1. nitrogen vacancy near the Si₃N₄/Si(111) interface, distance to interface 1 = 4.5 Å, in a-Si₃N₄, Si coordination number 3: HSE (remark: one site in one model; one charge is only metastable; this method missed its lab check) 0/-1 trap level above the silicon valence band edge -0.43 eV, Ec − E(0/-1), Si 1.55 eV, thermodynamic charge-state transition energy (0/-1) measured from the valence band top of amorphous Si₃N₄ 1.04 eV, EC − Et (0/-1, a-Si₃N₄) 3.40 eV
2. interstitial B in the Si₄O₅N₂/Si(001) interface region, 0.5 Å into the amorphous Si4O5N2 from interface 2, bonded to 1 O + 2 Si at charge +1, bonded to 1 N + 1 O + 1 Si at charge -1: HISS (remark: one site in one model; one charge is only metastable; its depth differs with its charge; the same calculation in HSE06 missed its lab check) +1/0 trap level above the silicon valence band edge 1.44 eV
3. Pt on Si's site near the interface of SiO2 on Si(001) (model 3), 3.4 Å from interface 1 on the Si side: HISS (remark: one site in one model; one charge is only metastable) +1/0 trap level above the silicon valence band edge -0.04 eV, -1/-2 trap level above the silicon valence band edge 1.65 eV
4. an N dangling bond (backed by two Si) with S in place of the N near the interface of Si2N2O on Si(001), 0.4 Å into the amorphous Si2N2O from interface 1: HSE (remark: one site in one model; one charge is only metastable; the defect moves or rebonds away from this site; this method missed its lab check) +2/0 trap level above the silicon valence band edge -0.13 eV
5. O interstitial near the interfaces of Hf₀.₅Zr₀.₅O₂ on SiO₂ on Si(001), SiO₂ on the top face of Si(001), in the amorphous SiO₂ 0.9 Å from interface 1, 2-fold Si-coordinated at charge +1, 2-fold at charge -2: TASK (remark: one site in one model; one charge is only metastable; its rebonding leaves an atom further out short of a bond; the defect moves or rebonds away from this site; not converged with the cell's size; its depth differs with its charge; the same calculation in HSE06 missed its lab check) +1/-2 trap level above the silicon valence band edge -0.37 eV, -1/-2 trap level above the silicon valence band edge -1.60 eV
6. H interstitial near the interfaces of HfO₂ on SiO₂ on Si(110), 6.5 Å into Si from interface 1, upper Si(110)/SiO₂ interface, 2 Si bonds at q = +1, 1 Si bonds at q = -1: HSE (remark: one site in one model; a metastable level; this method missed its lab check) +1/0 trap level above the silicon valence band edge 0.99 eV, Ec − E(+1/0), Si 0.14 eV, thermodynamic charge-state transition energy (+1/0) measured from the valence band top of amorphous SiO₂ 4.54 eV, EC − Et (+1/0, a-SiO₂) 2.93 eV, thermodynamic charge-state transition energy (+1/0) measured from the valence band top of amorphous HfO₂ 3.86 eV, EC − Et (+1/0, a-HfO₂) 1.70 eV
7. H interstitial near the interfaces of ZrO₂ on SiO₂ on Si(001), a-SiO₂, 0.3 Å from interface 4 (bottom Si(001) face against SiO₂), 1 O neighbours for q = +1, 1 Si neighbours for q = -1: TASK (remark: one site in one model; a metastable level in HSE06; its depth differs with its charge; the same calculation in HSE06 missed its lab check) +1/0 trap level above the silicon valence band edge 0.79 eV
8. interstitial O in the HfO₂/Si(001) interface region, 0.5 Å into the amorphous HfO2 from interface 1, the upper (001) face of Si against HfO2, bonded to 1 Hf + 2 Si at charge 0, bonded to 1 Hf + 1 Si at charge -2: HSE (remark: one site in one model; one charge is only metastable; includes a wider rearrangement of the stack; its rebonding leaves an atom further out short of a bond; not converged with the cell's size; this method missed its lab check) -1/-2 trap level above the silicon valence band edge -0.55 eV, Ec − E(-1/-2), Si 1.68 eV, thermodynamic charge-state transition energy (-1/-2) measured from the valence band top of amorphous HfO₂ 1.63 eV, EC − Et (-1/-2, a-HfO₂) 3.92 eV
9. interstitial H in the Al₂O₃/Si(001) interface region, 0.8 Å into the Si from interface 1, the upper (001) face of Si against Al2O3, bonded to 1 O at charge +1, bonded to 1 Si at charge -1: r²SCAN (remark: one site in one model; one charge is only metastable; its depth differs with its charge; the same calculation in HSE06 missed its lab check) +1/0 trap level above the silicon valence band edge 1.37 eV